Simulation summary

With DFT (PBEsol), we obtain for Fr2Tl2I3Br (Pm) a lowest Γ-point phonon frequency excluding acoustic modes (imaginary reported as negative) of 12.79 cm^-1.